DFT results

Al4SnO7 [Pmn21], interstitial Al | r2SCAN with HSE06 band edges (remark: further charges may be stable) | number of unpaired electrons per defect of charge +3 0.00 | number of unpaired electrons per defect of charge +2 1 | number of unpaired electrons per defect of charge +1 0.00